1. Ga2AlP3 (space group No. 186): GGA-PBEsol mean atomic volume 20 A^3/atom
2. Pb2Ge5Si5 (space group No. 156), +0.8% biaxial strain in the (0001) plane: r²SCAN mean atomic volume 25 A^3/atom
3. cubic titanium(IV) sulfide (space group No. 227), +1.5% biaxial strain in the (001) plane: GFN1-xTB (tight binding) softest optical mode frequency at q = 0 (negative if unstable) -35.11 cm-1
4. Li2Fe3TeO8 (space group P63mc): MACE-MPA-0 (machine-learned potential) mean atomic volume 11 A^3/atom
5. palladium silicide (space group No. 189), -3% biaxial strain in the (0001) plane, other dimensions held: GGA-PBEsol calculated energy band gap 0.0 eV; vs experimental value: unstrained Pd2Si (P-62m): band gap 0 eV (a metal, no gap)
6. lanthanum yttrium oxide (space group No. 164): GGA-PBEsol lattice parameter a 3.776 angstrom, c-axis length 11.82 angstrom, volumetric mass density 6.272 g/cm^3, average nearest-neighbor distance ⟨d_NN⟩ 2.333 angstrom
7. In2GaAl2As5 (space group No. 160): PBEsol+D3 (remark: doubtful: it includes the strain energy of another functional's geometry) ΔH_f -0.3 eV/atom
8. Sc2MnAlO6 (space group No. 123): PET-OMat-S (machine-learned potential) softest optical mode frequency at q = 0 (negative if unstable) -262.5 cm-1